Calculated properties

With r²SCAN, we obtain for Sr6Pd3Pt in P21/m a shortest Pd–Pd bond length of 2.81 Å, a shortest Pd–Pt bond length of 2.88 Å and a shortest Sr–Pd bond length of 3.01 Å.
With r²SCAN, we obtain for orthorhombic Y-Ag-Zn compound YAg5Zn7 in Imm2 a shortest Zn–Zn bond length of 2.58 Å, a shortest Ag–Zn bond length of 2.62 Å and a shortest Y–Zn bond length of 3.12 Å.
With r²SCAN, we obtain for trigonal copper cadmium zinc fluoride (CuCdZnF6) in P-31c a shortest Cu–F bond length of 2.02 Å, a shortest Zn–F bond length of 2.03 Å and a shortest Cd–F bond length of 2.25 Å.
Calculations on cubic Fr2Ba2(CO3)3 in I213 with r²SCAN yield a shortest C–O bond length of 1.29 Å, a shortest Ba–O bond length of 2.74 Å and a shortest Fr–O bond length of 3.18 Å.
Calculations on monoclinic nickel gold indium oxide (NiAu2InO6) in C2/c with r²SCAN+U yield a shortest Ni–O bond length of 1.88 Å, a shortest Au–O bond length of 1.97 Å and a shortest In–O bond length of 2.16 Å.
With r²SCAN, we obtain for tetragonal calcium indium germanide (CaIn2Ge) in P4/mmm a shortest Ca–Ge bond length of 3.13 Å and a shortest In–In bond length of 3.13 Å.
Calculations on trigonal thallium calcium neodymium chloride (TlCaNdCl6) in P-31c with r²SCAN+rVV10 yield a shortest Ca–Cl bond length of 2.73 Å, a shortest Nd–Cl bond length of 2.74 Å and a shortest Tl–Cl bond length of 3.17 Å.
Calculations on cubic Nb-Rh-Cu-In compound NbRhCuIn in F-43m with r²SCAN yield a shortest Nb–Cu bond length of 2.74 Å, a shortest Nb–Rh bond length of 2.74 Å and a shortest Rh–In bond length of 2.74 Å.
Calculations on monoclinic francium bismuth fluoride (Fr3BiF6) in P21/c with r²SCAN yield a shortest Bi–F bond length of 2.27 Å and a shortest Fr–F bond length of 2.96 Å.
Calculations on LiAcPuO6 in P312 with r²SCAN yield a shortest Pu–O bond length of 1.95 Å, a shortest Li–O bond length of 2.11 Å and a shortest Ac–O bond length of 2.52 Å.
Calculations on orthorhombic rubidium lutetium zinc selenide (RbLuZnSe3) in Cmcm with r²SCAN+rVV10 yield a shortest Zn–Se bond length of 2.42 Å, a shortest Lu–Se bond length of 2.81 Å and a shortest Rb–Se bond length of 3.43 Å.
Calculations on triclinic C8H18Cl2N2O2Zn in P-1 with r²SCAN+rVV10 yield a shortest N–H bond length of 1.03 Å, a shortest H–C bond length of 1.09 Å, a shortest C–O bond length of 1.42 Å, a shortest N–Zn bond length of 2.03 Å and a shortest Zn–Cl bond length of 2.24 Å.